According to r2SCAN+rVV10, Cu2In2TeS3 (C2) has a magnetization M of 0.0 Bohr magnetons per atom. According to DFT (r2SCAN), Nb5C4 (I4/m, tetragonal) has a magnetization M of 0.0 Bohr magnetons per atom. According to r2SCAN+U, ScCr2SbO8 (Cm, monoclinic) has a magnetization M of 0.0 Bohr magnetons per atom. At the r2SCAN+rVV10 level, keatite SiO2 shows a magnetization M of 0.0 Bohr magnetons per atom. According to hybrid DFT (HSE06), hexagonal BaTiO3 (P6_3/mmc, hexagonal) has a magnetization M of 0.0 Bohr magnetons per atom. At the r2SCAN+rVV10 level, Cs3TmS3 (C2/m) (remark: 4f moments left out) shows a magnetization M of 0.0 Bohr magnetons per atom. According to DFT (r2SCAN), Ca3Al2O6 (R3) has a magnetization M of 0.0 Bohr magnetons per atom. According to r2SCAN+U, huntite-type ErFe3(BO3)4 (R32, rhombohedral) (remark: 4f moments left out) has a magnetization M of 0.0 Bohr magnetons per atom. At the DFT (r2SCAN) level, KCu2Se2 (I4/mmm, tetragonal) shows a magnetization M of 0.0 Bohr magnetons per atom. According to rev-vdW-DF2, alpha-CF4 has a magnetization M of 0.0 Bohr magnetons per atom. At the DFT (r2SCAN) level, MgSnAsP (I212121) shows a magnetization M of 0.0 Bohr magnetons per atom. At the DFT (r2SCAN) level, B2 MgAg (Pm-3m, cubic) shows a magnetization M of 0.0 Bohr magnetons per atom.